Calculated properties

carbon at the Σ17 (410)[001] symmetric tilt boundary in face-centered cubic copper (one impurity atom per 0.79 nm²) was studied in r²SCAN (remark: not checked against measurements), where its free-surface segregation energy from an interstitial site in bulk Cu (negative if bound) (solute at its most stable site on either fracture surface) equals -1.05 eV.